Computed values

CsPmMgTe3 (P21/m) by r2SCAN+rVV10 -> Mg–Te nearest-neighbor distance 2.74 Å, Pm–Te nearest-neighbor distance 3.08 Å, Cs–Te nearest-neighbor distance 3.80 Å